Computed values

compound & space group & case & lab value & theory & remark & net magnetic moment μ [μB per atom] \\
\hline
NiPtCo2 & P4/mmm & -2.4% biaxial strain in the (001) plane & - & r²SCAN+rVV10 & - & 1.23 \\
CoCu & Pmma & at 20 GPa & - & DFT-r2SCAN & - & 0.91 \\
MnI3 & P63/mcm & - & - & DFT (LDA) & - & 0.99 \\
FeCo & C2/m & -1.5% biaxial strain in the (001) plane & unstrained FeCo (Pm-3m): saturation moment per atom = 2.4 μB (nearly complete atomic order) & DFT-PBEsol & doubtful & 0.00 \\
BaCaMn4As4 & Pm & - & - & BEEF-vdW & - & 0.01 \\
Cu2Gd & Imma & +3% biaxial strain in the (001) plane & - & DFT-HSE06 & - & 2.47 \\
Hf3NbCu4 & P4/mmm & - & - & HLE17 & doubtful & 0.19 \\
Pd9Fe2Hf & P4/mmm & - & - & AM05 & - & 0.72 \\
PtCo2PdNi4 & P-4m2 & - & - & DFT (LDA) & - & 0.85 \\
VS3 & P-1 & +3% shear strain between [100] and [010] & - & HSE06+D3(BJ) & - & 0.00 \\
Co2Pt3Mn & Pm & on the lattice of MnFe3Co2 & - & DFT-r2SCAN & - & 1.38 \\
LaCeCu2Ge2 & P-6m2 & on the lattice of LaCeCu2Si2 & - & HSE12s & - & 0.17 \\